Computed values

molybdenum phosphide (MoP) in P-6m2, hexagonal, (11-20)-oriented surface, d_slab = 9.6 Å by PBE → workfunction 4.52 eV